First-principles data

crystal; space group; case; method; result
AlGaS3; Cc; -; DFT-r2SCAN; average electron effective mass 0.35 m₀
NbW4Mo; C2/m; at 6 GPa; DFT-HSE06; calculated energy gap 0.00 eV
Rb2NaCaF6; Fm-3m; at 12 GPa; AM05; min. optical phonon freq. at Γ (imag. as negative) -85.53 1/cm
RbTaSI2Cl2; C2; -; DFT-r2SCAN; "average high-frequency dielectric constant 3.772; long-wavelength index of refraction (isotropic average) 1.942"